Task: estimate the DFT (r2SCAN) result for eta-manganese(II) nitride (ferromagnetic (100) sheets with alternating magnetization).
Answer: net spin moment 0.00 Bohr magnetons per atom

In the lab, COS (R3m) shows a = 6.21, c = 5.87 Å (F0_2, below 135 K).
Task: estimate the HSE06+D3 result for carbonyl sulfide in R3m.
Answer: lattice parameter along the a axis 6.355 Å, lattice parameter c 5.883 Å, calculated density 1.454 g/cm³, mean NN distance 1.290 Å, shortest S–X distance (X in the first shell) 1.547 Å and longest S bond length in the first coordination shell 1.547 Å

Task: estimate the AM05 result for CsUAgS3 in Cmcm.
Answer: near-Fermi-level density of states (DOS, window half-width ≈ 0.4 eV) 1.036 states/eV per atom, near-EF spin polarization 98.70 % and max. atomic spin moment ms 2.013 μ_B

Task: estimate the MACE-MPA-0 (machine-learned potential) result for Mn2HfMoO8 in Cmmm.
Answer: G_Hill 70.53 GPa, Hill-averaged Young's modulus 182.4 GPa, Poisson's ratio (Voigt–Reuss–Hill average) 0.293, longitudinal wave velocity of the polycrystalline aggregate 6.373 km s⁻¹, polycrystalline shear wave velocity 3.449 km s⁻¹ and ΘD (elastic) 501.1 K

Q: What does DFT (r2SCAN) give for Ni2AgPb in P4/mmm?
A: The mean atomic volume is 15.3 Å3/atom.

Task: estimate the PET-OMat-S (machine-learned potential) result for EuAgGa3 in I4mm (remark: not the ground state).
Answer: mean atomic volume 21.3 Å3/atom

Q: What does r2SCAN+rVV10 give for C6H8Cl2N2Pd in P2/c (biaxially strained by +2% in the (010) plane, cell otherwise fixed)?
A: The effective mass of electrons is 1.74 m_0.

Q: What does hybrid DFT (HSE06) give for Ag4Cu3Al in I4/mmm (on the lattice of Pt4Cu3Al)?
A: The calculated bandgap energy is 0.00 eV.

Task: estimate the HSE12s result for manganese monogermanide in P6/mmm (ferromagnetic (0001) sheets with alternating magnetization).
Answer: mean atomic volume 20.0 Å3/atom

Task: estimate the DFT-PBEsol result for Y4Hf2As5P in Cm (-2.4% uniaxial strain along [010]).
Answer: near-Fermi-level density of states (DOS, window half-width ≈ 0.4 eV) 0.284 states/eV per atom, ΔE vs. the undeformed cell 5.432 meV per atom and applied uniaxial stress (σ > 0 for tension) -3.289 GPa

Task: estimate the HISS result for Hf3PO in Cmcm.
Answer: calculated bandgap energy 0.00 eV

Q: What does r2SCAN+D3(BJ) give for C26H10F4S4 in P2_1/c (pressure: 2 GPa)?
A: The lattice parameter along the a axis is 3.597 Å, the unit cell dimension b is 12.04 Å, the lattice parameter c is 20.93 Å, the calculated density is 1.958 g/cm³, the mean NN distance is 1.269 Å and the shortest S–X distance (X in the first shell) is 1.701 Å.

Task: estimate the DFT-PBEsol result for LuOH in F-43m.
Answer: minimum optical phonon frequency ω_min at the Γ point (imaginary modes negative) 339.9 cm-1, one-third of the trace of the high-frequency dielectric tensor 5.144, mean long-wavelength refractive index 2.268 and ne − no 0.000

Q: What does MS0 give for strontium hafnium selenide in I4/mcm?
A: The hole effective mass (harmonic mean over directions) is 0.254 m_0.

Task: estimate the DFT (r2SCAN) result for Ga2BPAs2 in Imm2.
Answer: hole effective mass (harmonic mean over directions) 0.190 m_0

Q: What does DFT-PBEsol give for InCdCrBr6 in P312?
A: The net spin moment is 0.33 Bohr magnetons per atom.

Task: estimate the r2SCAN+rVV10 result for ordered Mo0.75W0.25O3 in Cm (+3% equibiaxial strain in (001)).
Answer: longest Mo bond length in the first coordination shell 2.263 Å and strain perpendicular to the (001) plane -3.727 %

Task: estimate the PET-OMAD-S (machine-learned potential) result for InB2 in P6/mmm.
Answer: formation energy 0.54 eV per atom

Task: estimate the PET-OMat-S+D3(BJ) (machine-learned potential) result for CsSe3 in P-1 (+0.8% uniaxial deformation along [001]).
Answer: mean atomic volume 34.1 Å3/atom

Task: estimate the hybrid DFT (HSE06) result for W2RuPt2Si4 in P3m1.
Answer: formation energy -0.20 eV per atom

Experimentally, CdSe (P63mc) has a bulk modulus of 54 GPa (polycrystal, 298 K).
Q: What does PET-OMat-S (machine-learned potential) give for cadmium selenide in P6_3/mmc?
A: The bulk modulus K is 60 GPa.

Q: What does MACE-MPA-0 (machine-learned potential) give for AlB4NP4 in R3m?
A: The mean atomic volume is 11.6 Å3/atom.

Q: What does PET-OMat-S (machine-learned potential) give for Co2Au3In2Bi in Pmm2 (pressure: 12 GPa)?
A: The mean atomic volume is 17.0 Å3/atom.

Task: estimate the DFT (r2SCAN) result for ordered Sn0.25Ge0.75Se0.75Te0.25 in Amm2 (remark: doubtful).
Answer: effective mass of electrons 0.23 m_0

Q: What does DFT (LDA) give for ordered Sn0.5Ge1.5Pb3 in R3m?
A: The formation energy is 0.24 eV per atom.

Measurements on unstrained CdS (wurtzite, P63mc) find a band gap of 2.5 eV (bulk).
Task: estimate the SCAN+rVV10 result for rock-salt cadmium sulfide in Fm-3m (+3.6% equibiaxial strain in (111)).
Answer: calculated smallest direct gap 1.660 eV

Task: estimate the hybrid DFT (HSE06) result for NbRu4Al3 in P4/mmm.
Answer: near-Fermi-level density of states (DOS, window half-width ≈ 0.2 eV) 0.323 states/eV per atom, G_Hill 125.8 GPa, Hill-averaged Young's modulus 321.3 GPa, C11 424.7 GPa, C12 153.1 GPa and C13 142.3 GPa

Task: estimate the DFT (r2SCAN) result for Ta3Ru in P4/mmm (biaxially strained by +1.5% in the (001) plane, cell otherwise fixed).
Answer: mean NN distance 2.812 Å, shortest Ta–X distance (X in the first shell) 2.799 Å and longest Ta bond length in the first coordination shell 3.379 Å

Q: What does rVV10 give for C14H24N2NiO15P4 in C2/c?
A: The shortest O–X distance (X in the first shell) is 0.997 Å.

Task: estimate the PET-MAD-S 1.6 (machine-learned potential) result for Hf2TiBi in Cmcm (remark: without LO-TO splitting).
Answer: highest-frequency Γ mode without LO–TO splitting 183 cm-1

Task: estimate the TASK result for LaScOS2 in P4/nmm.
Answer: effective mass of electrons 0.56 m_0

Task: estimate the DFT-PBEsol result for CrMoCN in P3m1 (+1% biaxial strain in the (0001) plane).
Answer: mean atomic volume 9.2 Å3/atom